- Y₃LuCo₄ (Cm), pressure: 7.5 GPa: HSE06 (remark: doubtful: it relaxed to a cell whose proportions differ from the given one's by over 8%) density of states within about 0.2 eV of the Fermi level 0.386 states/eV per atom
- NbMo₂Cu (P4/mmm): r2SCAN density 9.517 g/cm³, mean distance to the nearest neighbour 2.687 Å, lattice constant a 3.799 Å, lattice constant c 4.211 Å, mean distance from the Mo site to its 12 nearest neighbours 2.786 Å
- Sc₂TiN₃ (Immm): HSE12s computed band gap 0.00 eV
- Li2LaAlO4 (I-42m): HSE06 computed band gap 6.64 eV